Computed values

## CaCoNiSi2 (I-4m2)
PET-OMat-S (machine-learned potential) results
lowest optical phonon at the zone centre (negative if imaginary): 186.6 cm⁻¹

## AuCo₂In₄Ti₄ (P2/m, no. 10)
SevenNet-l3i5 (machine-learned potential) results
lowest optical phonon at the zone centre (negative if imaginary): 44.50 cm⁻¹

## C₆H₈N₂ (P2₁/c, no. 14), under an applied pressure of 1.5 GPa
PET-MAD-S 1.6+D3(BJ) (machine-learned potential) results
lowest optical phonon at the zone centre (negative if imaginary): 81.17 cm⁻¹

## LaCuAl4Ge2 (R-3m)
PBEsol results
lowest optical phonon at the zone centre (negative if imaginary): 64.93 cm⁻¹

## BaMn₂Pb₂ (I4/mmm, no. 139)
PBEsol results
lowest optical phonon at the zone centre (negative if imaginary): -27.96 cm⁻¹

## rhombohedral arsenic
LDA results
lowest optical phonon at the zone centre (negative if imaginary): 164.3 cm⁻¹

## BaCdSbF (P4/nmm)
SevenNet-0 (machine-learned potential) results
lowest optical phonon at the zone centre (negative if imaginary): 37.80 cm⁻¹

## SrIr2Si2 (I4/mmm)
PET-OMAD-S (machine-learned potential) results
lowest optical phonon at the zone centre (negative if imaginary): 130.1 cm⁻¹